{"formula": "Sc2TiSnO6", "sg": "P-3c1", "xc": "r²SCAN+rVV10", "E_f [eV/atom]": -3.23}
{"formula": "aluminium monoxycarbide (0 1 1) surface", "sg": "Pna21, #33", "xc": "r2SCAN", "remark": "may be polar", "specific surface energy [J m⁻²]": 2.00}
{"formula": "CuCd3O4", "sg": "Pmma", "xc": "r²SCAN+U", "E_f [eV/atom]": -1.17}
{"formula": "Fe6CoRh5", "sg": "Immm", "case": "(010) surface", "xc": "r2SCAN", "specific surface energy [J m⁻²]": 2.10}
{"formula": "MgFe3Ni3P4", "sg": "P-6m2, #187", "xc": "r2SCAN", "site magnetic moment (max.) [μ_B]": 2.14, "magnetisation μ_0M [T]": 0.00, "unsigned degree of spin polarisation at E_F [%]": 0.00, "E(lowest non-FM order) − E(FM) [meV per magnetic atom]": -34}
{"formula": "ZrFeSn2", "sg": "Cmcm, #63", "xc": "r2SCAN", "site magnetic moment (max.) [μ_B]": 2.36, "magnetisation μ_0M [T]": 0.00, "unsigned degree of spin polarisation at E_F [%]": 0.00, "E(lowest non-FM order) − E(FM) [meV per magnetic atom]": -133}
{"formula": "MgZrWN4", "sg": "P4122, #91", "case": "ISPIN = 1", "xc": "r2SCAN", "E_f [eV/atom]": -1.10}
{"formula": "Y5C3P", "sg": "Cm", "xc": "r2SCAN", "E_f [eV/atom]": -0.62}